r²SCAN-D4//ωB97X-D3(BJ) run on gaseous PtH⁺, singlet, cation of: platinum monohydride (remark: the ion may have a lower form) finished: singlet–triplet splitting ΔEST (triplet minus singlet, no ZPE) = 0.05 eV